DFT results

Sn2S2SeTe [P3m1] by r2SCAN+rVV10 → density of states within about 0.2 eV of the Fermi level 0.209 states/eV per atom
Pb4SiGe3 [P3m1] by PBEsol → density of states within about 0.2 eV of the Fermi level 0.193 states/eV per atom, shear modulus (Hill average) 19.09 GPa, Young's modulus (Hill average) 49.87 GPa, elastic constant C11 70.64 GPa, elastic constant C12 30.96 GPa, elastic constant C13 25.67 GPa
TiCuAl2 [P4mm] by PBEsol+SOC → density of states within about 0.2 eV of the Fermi level 0.675 states/eV per atom, mean Fermi velocity 3.726 10⁵ m/s
Al3Ni2 [Immm], +2% biaxial (100) strain at constant perpendicular cell length by PBEsol → density of states within about 0.2 eV of the Fermi level 0.441 states/eV per atom, energy relative to the unstrained cell 10.01 meV/atom, mean in-plane stress, positive in tension 5.788 GPa
SnGe3C2 [P3m1], (0001) in-plane biaxial strain of -1.6% by PBEsol+D3 → density of states within about 0.2 eV of the Fermi level 0.158 states/eV per atom
Ca4CuZn [P4/mmm] by HSE06 → density of states within about 0.2 eV of the Fermi level 0.746 states/eV per atom
In3Al2N3Sb2 [R3m] by PBEsol → density of states within about 0.2 eV of the Fermi level 0.263 states/eV per atom
Ca2GdO3 [P-3m1] by SCAN+rVV10 (remark: not the ground state) → density of states within about 0.2 eV of the Fermi level 0.211 states/eV per atom, spin polarisation near the Fermi level -6.36 %, largest spin moment on one atom 6.955 μB
ScGeS [P4/nmm], lattice parameters set to YGeS values by optB88-vdW → density of states within about 0.2 eV of the Fermi level 0.403 states/eV per atom
PdB [P4/nmm] by AM05 (remark: doubtful: the k-mesh, or the interpolation on it, may be too coarse) → density of states within about 0.2 eV of the Fermi level 0.251 states/eV per atom, mean Fermi velocity 4.647 10⁵ m/s
fcc Ru by LDA (VWN) → density of states within about 0.2 eV of the Fermi level 1.062 states/eV per atom, mean Fermi velocity 6.910 10⁵ m/s
YCu2Ge2 [I4/mmm] by LAK → density of states within about 0.2 eV of the Fermi level 0.211 states/eV per atom
Ta3NbW2Ag2 [Pmm2] by PBEsol → density of states within about 0.2 eV of the Fermi level 0.861 states/eV per atom, shear modulus (Hill average) 64.40 GPa, Young's modulus (Hill average) 174.6 GPa, Poisson's ratio (Hill average) 0.356, longitudinal speed of sound in a polycrystal 4.393 km/s, transverse speed of sound in a polycrystal 2.078 km/s
Pt2CoAl3 [P4/mmm] by r2SCAN+rVV10 → density of states within about 0.2 eV of the Fermi level 0.462 states/eV per atom
TiNbRuAl5 [P4/mmm] by LDA → density of states within about 0.2 eV of the Fermi level 0.692 states/eV per atom
ScSi [Pnma], on the lattice of TiSi by rev-vdW-DF2 → density of states within about 0.2 eV of the Fermi level 0.542 states/eV per atom